Calculated properties

Q: What does ωB97X-D3(BJ) give for gaseous ClO2F⁺ (doublet, in loosely held pieces, cation of: fluorodioxochlorine)?
A: The shortest Cl-O distance is 1.393 Å and the Cl-F distance is 2.752 Å.